First-principles data

We ran SevenNet-0 (machine-learned potential) on KCN5O2 in Cc and found that its formation energy is -0.2 eV/atom.